compound	case	theory	remark	result
supported cluster of 2 nickel atoms on bare β-Mo2N(001)	lowest flat-lying form	PBEsol	-	min. d(Ni–Ni), intracluster 2.32 Å; minimum distance to surface N atoms 1.78 Å; cluster net charge from Bader analysis -0.43 e; total Hirshfeld spin moment of the cluster 0.0 Bohr magnetons; E_adh, frozen free-cluster reference (positive = bound) 6.61 eV
surface reaction CH2CCHCCH_ads → CHCCHCCH_ads + H_ads on IrAl(110), Al/Ir termination	-	RPBE//rev-vdW-DF2	not checked against measurements	ΔEr (each adsorbed species calculated separately) -0.05 eV